Calculated properties

Task: estimate the HSEsol result for Cu₃Pt₂ [I4/mmm].
Answer: bulk modulus 197 GPa